Computed values

## cubic V$_6$GeSi in Pm$\bar{3}$
r2SCAN meta-GGA results
C$_{abs}$/V of a small sphere in water (400–700 nm): 10 μm²/μm³
C$_{abs}$/V of a small sphere in water (700–1350 nm): 3.8 μm²/μm³

## tetragonal PrFe$_2$Ge$_2$ in I4/mmm
r2SCAN meta-GGA results
color coordinate L*: 73
CIELAB a*: -2
b*: 6
CIELAB chroma: 6

## triclinic Tl$_2$CaHgF$_6$ in P$\bar{1}$
r²SCAN shifted to the HSE06 gap results
long-wavelength refractive index: 1.76
high-frequency dielectric constant: 3.11
index of refraction at 589 nm: 1.80
long-wavelength birefringence: 0.012
Δn(589 nm): 0.014
ν$_d$: 30

## hexagonal Ti$_6$AlAs$_2$ in P$\bar{6}$2m
r2SCAN meta-GGA results
product of resistivity and electron mean free path along the least favourable axis: 55.6 ×10⁻¹⁶ Ω m²

## tetragonal AgAu$_7$In$_2$Sn$_2$ in I4/mmm
r2SCAN meta-GGA results
average net Bader charge per Ag atom: 0.27 e
average net Bader charge per Au atom: -0.44 e
average net Bader charge per In atom: 0.70 e
average net Bader charge per Sn atom: 0.71 e

## CaAuCd in Pnma
r2SCAN meta-GGA results
λ at the reflectance dip: 630 nm
dip reflectance: 56 %

## orthorhombic Dy$_5$Ni$_2$In$_4$ in Pbam
r2SCAN meta-GGA results
principal EFG component V$_{zz}$ at the Ni site: 5.95 ×10²¹ V/m²
Ni quadrupolar asymmetry parameter η$_Q$: 0.38
magnitude of the Ni quadrupole coupling constant: 23.3 MHz
frequency of the uppermost Ni NQR line: 11.9 MHz

## triclinic C$_{16}$H$_6$AuCuF$_{10}$N$_2$ in P1
r²SCAN+rVV10 results
mean Bader atomic volume of copper: 16.2 Å³
mean Bader atomic volume of gold: 28.2 Å³
mean Bader atomic volume of carbon: 8.4 Å³
mean Bader atomic volume of nitrogen: 18.6 Å³
mean Bader atomic volume of hydrogen: 5.6 Å³
mean Bader atomic volume of fluorine: 15.2 Å³

## tetragonal ZnMnWO$_6$ in P4$_2$nm
r²SCAN+U results
⟨μ$_{spin}$(Mn)⟩ including induced moments: 3 μB

## hexagonal Sc$_2$Ir$_3$Ga in P6$_3$/mmc
r2SCAN meta-GGA results
imaginary part of the interband dielectric function at 0.5 eV: 83
imaginary part of the interband dielectric function at 0.75 eV: 55
imaginary part of the interband dielectric function at 1 eV: 45
imaginary part of the interband dielectric function at 1.25 eV: 46
imaginary part of the interband dielectric function at 1.5 eV: 27
imaginary part of the interband dielectric function at 2 eV: 19

## orthorhombic SiH$_2$S in Pmmn
r²SCAN+rVV10 results
principal EFG component V$_{zz}$ at the Si site: -5.16 ×10²¹ V/m²
Si quadrupolar asymmetry parameter η$_Q$: 0.91
principal EFG component V$_{zz}$ at the H site: 1.37 ×10²¹ V/m²
H quadrupolar asymmetry parameter η$_Q$: 0.01
magnitude of the H quadrupole coupling constant: 0.095 MHz
frequency of the uppermost H NQR line: 0.071 MHz

## FeCoNiIr in Pmmm
HSE06 hybrid DFT results
calculated band gap: 0.0 eV

## tetragonal MgNi$_4$Al$_8$ in I4/mmm
r2SCAN meta-GGA results
imaginary part of the interband dielectric function at 3 eV: 17
imaginary part of the interband dielectric function at 5 eV: 9.8

## triclinic C$_{12}$H$_9$NO$_4$ in P$\bar{1}$
r²SCAN+rVV10 results
formation energy relative to the convex hull: 255 meV atom⁻¹
crystal binding energy relative to isolated atoms: 5.26 eV/atom
crystallographic density D$_x$: 1.55 g/cm³

## monoclinic Ca$_2$Y$_3$Sn$_4$ in P2$_1$/c
r2SCAN meta-GGA results
absolute local spin moment on Y including SOC: 0.12 μB
net spin moment μ$_S$ from a spin-orbit calculation: 0.95 μB per formula unit

## monoclinic Sc$_2$CoGe$_2$ in C2/m
r2SCAN meta-GGA results
electronic density of states at the Fermi level N(E$_F$): 0.57 per eV per atom